[PBEsol (partly with r²SCAN force constants) + T-matrix] 3C-silicon carbide, aluminum on the carbon site, q = +1, 2 unpaired spins (remark: not checked against measurements; the defect's scattering is probably a little low; a charged defect's resonance can depend on the cell's size; leaves out scattering by the defect's spin or reorientation; rough, as its electronic state depends on the k-points; sensitive to a small gap between the defect's levels): lowest-lying phonon scattering resonance frequency, phase-shift derived, sharp or broad = 4.3 THz